Computed values

| compound | space group | case | theory | remark | surface energy [J/m2] |
|---|---|---|---|---|---|
| NiAs-type ZrTe(11$\bar{2}$0) slab | P6$_{3}$/mmc, hexagonal | 7.5 Å film | PBEsol | doubtful: it includes the strain energy of another functional's geometry | 1.0 |
| Zr$_{3}$CN$_{2}$(0 1 0) slab | Immm, orthorhombic | 9.3 Å film | PBEsol | doubtful: it includes the strain energy of another functional's geometry | 1.6 |
| InGaNAs(11$\bar{2}$0) slab | P3m1, trigonal | 7.6 Å film | PBE | - | 0.4 |
| α-Ga$_{2}$O$_{3}$(10$\bar{1}$1) slab | R$\bar{3}$c, rhombohedral | 8.4 Å film | PBE+D3 | doubtful: it includes the strain energy of another functional's geometry | 1.4 |